First-principles data

## tetragonal vanadium digermanide (#139)
rSCAN results
density of states within about 0.2 eV of the Fermi level: 0.411 states/eV per atom
mean Fermi velocity: 5.146 10⁵ m/s

## orthorhombic ordered PbSnS0.5Se1.5 (#25), [010] axis strained uniaxially by -0.75%
PET-OMat-S (machine-learned potential) results
volume: 28 Å³/atom

## tetragonal AsBrCl5Cs2Na (#107)
PBEsol results
mean electron effective mass: 0.50 m_e

## hexagonal AuLuSi (#186)
PBEsol results
remark: doubtful
resistivity from phonons at 300 K (in the basal plane): 57.13 μΩ cm
resistivity from phonons at 300 K (along c): 178.4 μΩ cm
electron-phonon coupling constant λ: 0.260
electrons' mean free path at 300 K: 22.30 nm

## PbSnSe2 (P4/mmm), +0.8% biaxial strain in the (001) plane
BEEF-vdW results
volume: 30 Å³/atom

## trigonal beryllium monosulfide (#164), cell parameters taken from BeSe
B1WC results
calculated smallest direct gap: 5.522 eV

## SrSbAs (P3m1), on the lattice of BaSbAs
HSE06 results
calculated band gap: 0.0 eV

## monoclinic BeBr3Cs (#12)
r2SCAN results
density: 3.763 g/cm³
mean distance to the nearest neighbour: 2.481 Å
lattice constant b: 9.565 Å
lattice constant c: 5.927 Å
mean distance from Br to its nearest neighbour: 2.181 Å

## rhombohedral AgNi (#166)
PET-OMat-S (machine-learned potential) results
bulk modulus: 125 GPa

## Nb2S (P4/nmm)
rVV10 results
remark: without LO-TO splitting
highest zone-center phonon frequency: 300 cm-1

## monoclinic ordered LaAlSe0.5S1.5 (#6)
PET-OMat-S (machine-learned potential) results
elastic Debye temperature: 326.8 K

## trigonal ordered HgSi0.25Ge0.75Te (#156), (0001) biaxial strain, ε = -0.75%
LDA results
calculated band gap: 0.0 eV

## trigonal Al3Fe2 (#164), cell parameters taken from Fe2Ga3
PBEsol results
net magnetic moment: 0.7 μB/atom

## SnPtGe (F-43m), on the lattice of SnCoGe
HSE06 results
calculated band gap: 0.0 eV

## Sr4P2ClBr (P2/m)
r2SCAN+D3(BJ)-ATM results
lowest optical phonon at the zone centre (negative if imaginary): 65.38 cm⁻¹
mean electronic relative permittivity: 4.851
long-wavelength refractive index (mean over directions): 2.202

## tetragonal Mn2OSe (#122), cell parameters taken from Cd2OSe
PET-OMat-S (machine-learned potential) results
remark: without LO-TO splitting
highest zone-center phonon frequency: 320 cm-1